Computed values

Compound	Space group	Functional	Result
η-W$_3$Mn$_3$C	-	r2SCAN+DMFT at 600 K with a fixed double counting, paramagnetic	DMFT bandgap E$_g$ in the PM phase 0.0 eV; largest equal-time local moment ⟨m_z²⟩^(1/2) from dynamical mean-field theory (DMFT) 2.14 μ_B; largest long-lived local moment of the paramagnet along a single axis from dynamical mean-field theory 0.66 μ_B
ZrIrBi	F-43m	r2SCAN+rVV10	enthalpy of formation -0.8 eV per atom
Cr2 Ga6 Zr3	Pmmn	PBEsol	bulk modulus K 128 GPa
Be1 Hg3 Te4	I$\bar{4}$2m	HSE06	computed band gap 0.9 eV